| Formula | Space group | Case | Functional | Remark | Result |
|---|---|---|---|---|---|
| TiNb2Ru4Al | R-3m | Ru_Al^{×} center, periodic cell with 32 atoms | GGA-PBEsol | - | electronic density of states near the Fermi level (within about 0.4 eV) 0.498 states/eV per atom |
| GeO2 | Ima2 | Sn substituting for Ge, 25% Sn | HSE | doubtful: two programs disagree under PBEsol | unit-cell parameter a 11.18 Å; unit cell dimension b 8.688 Å |
| SrV2P4O14 | P-1 | N_O center (site 5 of 7), 1 of 28 replaced | PBE0 | - | calculated occupied-unoccupied gap 3.950 eV; total spin moment per cell 7 Bohr magnetons; largest single-site spin moment (m_max) 1.649 Bohr magnetons |
| RbInPo | Cmcm | (001) surface, 5.5 Å film | r²SCAN | - | ionization energy 3.52 eV |
| HfTaSnSe6 | P3m1 | Bi_Sn center, 1 of 4 replaced | rev-vdW-DF2 | - | substitution energy 1.01 eV |
| SrCa2Ga2 | I4/mmm | - | HSE | - | electronic density of states near the Fermi level (within about 0.4 eV) 0.629 states/eV per atom |
| CdIn2O4 | I41/amd | Cu substituting for Cd, 1 in 4 | GGA-PBEsol | - | total spin moment per cell 1 Bohr magnetons; largest single-site spin moment (m_max) 0.591 Bohr magnetons |
| MgZn5S5Te | P3m1 | V_S^{×} center (site 1 of 5), supercell size: 48 atoms, reference: pure elements | GGA-PBEsol | - | energy of formation 3.74 eV |
| CoPtCu2 (100) surface | I-4m2 | 3.7 Å thick film | GGA-PBEsol | - | magnetic moment 0.49 Bohr magnetons per atom |
| argyrodite Li6PO5Cl | - | Cl_i^{×} center, periodic cell with 52 atoms | r2SCAN+D3(BJ) | - | total spin moment per cell 1 Bohr magnetons; largest single-site spin moment (m_max) 0.397 Bohr magnetons |
| B3PAsSb (010) surface | Cm | 8.5 Å thick film | r²SCAN | - | calculated bandgap energy 0.72 eV |
| Fr2Ni3S4 | Fmmm | (110) surface, 7.6 Å film | HSE | - | ionization energy 3.44 eV |
| ordered MgS0.5Se0.5 (010) surface | Pmmn | 10.6 Å thick film | SCAN | - | calculated smallest direct gap 3.110 eV |
| Y6Bi3TeSe2 | C2/m | - | GGA-PBEsol | - | formation energy per atom -1.32 eV/atom |
| FeCo4Si3 | Cmmm | - | PET-OMat-S (machine-learned potential) | - | incompressibility 199 GPa |
| GeSi7C7Sn | R3m | As_C center (site 4 of 7), doped with 14.3% arsenic | r²SCAN | - | unit-cell parameter a 3.265 Å; cell length c 68.07 Å; ⟨d_NN⟩ (dopant site, 4-fold coordination) 2.314 Å; change in average atomic volume 9.191 % |